Simulation summary

Ti2TaIr [P4/mmm] by r2SCAN => density of states within about 0.2 eV of the Fermi level 0.797 states/eV per atom, mean Fermi velocity 3.845 10⁵ m/s, energy relative to the Ama2 structure 58.50 meV/atom
CaBaTi2O6 [P4mm] by r2SCAN0 => calculated band gap 4.37 eV